Computed values

## cubic H6 K2 Li1 Rh1 [Fm-3m]
DFT-r2SCAN results
net magnetization: 0.00 μB/atom

## Sn3VO5 [Pmmn]
DFT-r2SCAN results
net magnetization: 0.00 μB/atom

## tetragonal Al5 Os8 Re2 Ta5 [I4/mmm]
DFT-r2SCAN results
net magnetization: 0.00 μB/atom

## K2Fe8O13 [R-3m]
r2SCAN+U results
net magnetization: 0.22 μB/atom

## cubic ordered Ti3Ga0.5Al0.5 [Fm-3m]
DFT-r2SCAN results
net magnetization: 0.00 μB/atom

## tetragonal F6 Ni1 Tl2 [P4_2/mmc]
DFT-HSE06 results
net magnetization: 0.00 μB/atom

## Ag2Zn2SiO5 [Pc]
DFT-r2SCAN results
net magnetization: 0.00 μB/atom

## tetragonal MoO (molybdenum monoxide) [I4_1/amd]
DFT-r2SCAN results
net magnetization: 0.00 μB/atom